{"formula": "Ru(acac)3 adsorbed on β-Si3N4(0001) with 6.0 NH2 and 6.0 NH per nm²", "case": "coverage 0.67 per nm², intact", "xc": "r2SCAN+rVV10", "net atoms-in-molecules (Bader) charge on the adsorbate [e]": -0.02, "adsorbate-induced shift of the vacuum level [eV]": -0.12, "adsorbate spin magnetic moment from Hirshfeld partitioning (absolute value) [μ_B]": 0.99}
{"formula": "acetic acid adsorbed on Si(111), with one H on each top Si atom", "case": "coverage 0.87 per nm², intact", "xc": "r2SCAN+rVV10", "remark": "at best metastable, as a reacted form is lower in r2SCAN+rVV10", "net atoms-in-molecules (Bader) charge on the adsorbate [e]": -0.03, "adsorbate-induced shift of the vacuum level [eV]": -0.18}
{"formula": "OSiO on Ru(0001)", "xc": "rev-vdW-DF2", "net QTAIM charge on the adsorbate [e]": -0.62, "ΔWF on adsorption, 1.02 nm² per adsorbate [eV]": 0.23, "largest harmonic frequency of the adsorbed species [cm^-1]": 897}
{"formula": "c-CCCH2CH2CCHCHCH2/Rh(211)", "xc": "rev-vdW-DF2", "net QTAIM charge on the adsorbate [e]": -0.56, "ΔWF on adsorption, 1.07 nm² per adsorbate [eV]": -0.75, "largest harmonic frequency of the adsorbed species [cm^-1]": 2964}